First-principles data

Within HSE06@PBE, BaHgO₂ (R3̄m) is found to have a calculated band gap Eg of 4.05 eV.
Within DFT (PBE), Bi₄IO₄P (C2/m) (remark: doubtful) is found to have an orientationally averaged effective hole mass (harmonic average) of 0.600 mₑ.